DFT results

Q: What does OFR2 give for the Ru-Al compound RuAl5 (P-3m1)?
A: The density of states within about 0.2 eV of the Fermi energy is 0.459 states/eV per atom.

Q: What does SCAN+rVV10 give for the mercury zinc selenide HgZnSe2 (I-42d)?
A: The electron effective mass m* is 0.03 m_0.

Q: What does r²SCAN+rVV10 give for niobium indium carbide (Nb2InC) (R-3m)?
A: The density of states within about 0.2 eV of the Fermi energy is 0.465 states/eV per atom and the average band velocity magnitude at EF is 4.639 10⁵ m/s.

Task: estimate the PBEsol result for MgInAlSe2S2 (C2).
Answer: polycrystalline shear wave velocity 2.129 km s⁻¹ and Debye temperature from elastic constants 241.6 K

Task: estimate the r²SCAN+SOC result for Ta2AsP (Pmc21).
Answer: atomic volume 17.0 A^3/atom

Q: What does HSE06 give for Y3BiO2S4 (Cm) (remark: doubtful: it includes the strain energy of another functional's geometry)?
A: The enthalpy of mixing ΔH_mix from the Ibam end members Bi2OS2 and Y2OS2 is 10.20 meV per atom.

Task: estimate the HLE17 result for the indium aluminum gallium sulfide In2AlGaS4 (Cm) ((010) in-plane biaxial strain of +0.5%).
Answer: calculated minimum direct band gap 2.126 eV

Task: estimate the optB88-vdW result for Ba2IrNi (R3m).
Answer: total magnetic moment per atom 0.00 μB per atom

Q: What does HSE06 give for HfZr2SiO8 (I-42m) (15 GPa)?
A: The atomic volume is 10.0 A^3/atom.

Task: estimate the PBEsol result for the Ti-Ir-Al compound TiIrAl5 (P4/mmm).
Answer: elastic stiffness constant C33 221.5 GPa, elastic stiffness constant C44 71.49 GPa, polycrystalline Poisson's ratio ν (Hill average) 0.270, polycrystalline longitudinal sound velocity 6.247 km s⁻¹, polycrystalline shear wave velocity 3.506 km s⁻¹ and Debye temperature from elastic constants 460.5 K

Q: What does MACE-MPA-0 (machine-learned potential) give for HfZr5C3N3 (P3m1) (remark: without LO-TO splitting)?
A: The ω_max(Γ) is 659 1/cm.

Task: estimate the PBEsol result for Cd3HgZn2Se6 (Cm).
Answer: formation energy per atom -0.53 eV/atom

Task: estimate the LDA result for the silver thallium aluminum fluoride AgTl2AlF6 (Fm-3m).
Answer: atomic volume 14.3 A^3/atom

Task: estimate the PBEsol+SOC result for Tl2VF6 (Fm-3m) (+1.6% uniaxial strain along [111], other dimensions held).
Answer: largest atomic spin magnetic moment 0.961 μ_B and maximum absolute local orbital moment 0.069 μ_B

Task: estimate the HSE06 result for Pb2ZnO2Cl2 (C2/m).
Answer: calculated bandgap energy 3.53 eV

Q: What does PET-OMAD-S (machine-learned potential) give for Sr3Si5 (P-62m)?
A: The Voigt–Reuss–Hill shear modulus is 33.31 GPa, the polycrystalline Young's modulus (Hill) is 80.36 GPa, the elastic stiffness constant C11 is 89.10 GPa, the elastic stiffness constant C12 is 14.29 GPa, the elastic stiffness constant C13 is 32.04 GPa and the elastic stiffness constant C33 is 75.81 GPa.

Task: estimate the r²SCAN result for the hafnium platinum silicide HfPt2Si2 (I4/mmm).
Answer: frequency of the lowest Γ-point optical mode (negative values denote imaginary frequencies) -72.49 1/cm

Q: What does PBEsol give for MgSc2SnN4 (I-42m)?
A: The elastic stiffness constant C13 is 118.6 GPa, the elastic stiffness constant C33 is 169.2 GPa, the elastic stiffness constant C44 is 67.98 GPa, the polycrystalline Poisson's ratio ν (Hill average) is 0.346, the polycrystalline longitudinal sound velocity is 6.809 km s⁻¹ and the polycrystalline shear wave velocity is 3.306 km s⁻¹.

Q: What does r²SCAN give for the manganese lead silicide Mn10PbSi (C2/m)?
A: The formation energy per atom is 0.10 eV/atom.

Q: What does PBEsol give for the yttrium scandium gallium nitride Y2ScGaN4 (R3m)?
A: The hole effective mass (harmonic mean over directions) is 0.590 m_0.

Task: estimate the MS-PBEl result for Ba2HfOS3 (Immm).
Answer: hole effective mass (harmonic mean over directions) 0.688 m_0

Task: estimate the PBEsol result for hexagonal diamond silicon.
Answer: frequency of the lowest Γ-point optical mode (negative values denote imaginary frequencies) 94.28 1/cm, mean κ_lat (T = 300 K) 100.9 W m-1 K-1, κ_lat ⊥ c at 300 K 104.6 W m-1 K-1, κph ∥ c at 300 K 93.60 W m-1 K-1 and mean κ_lat of the monoisotopic crystal at T = 300 K 105.7 W m-1 K-1
In the lab, Si (diamond cubic, Fd-3m) shows a thermal conductivity of 150 W/(m K) (300 K). In the lab, Si (diamond, Fd-3m) shows a thermal conductivity of 150 W/(m K).

Task: estimate the HSE06 result for In3GaS3Se3 (R3).
Answer: formation energy per atom -0.56 eV/atom

Task: estimate the PBEsol result for the Au-Ag-Zn compound Au2AgZn (Cmmm).
Answer: room-temperature resistivity 10.2 uOhm cm